Calculated properties

r²SCAN, with independent particles run on Ta3ScO6 in R-3, rhombohedral finished: imaginary refractive index k of the film at 365 nm = 1.16, refractive index n of the film at 365 nm = 2.00